DFT results

Task: estimate the r²SCAN+rVV10 result for a-Si39O26.8N34.1 (remark: a learned potential made the glass).
Answer: average Born effective charge of N -2.25 e, average Born effective charge of O -1.89 e and average Born effective charge of Si 3.27 e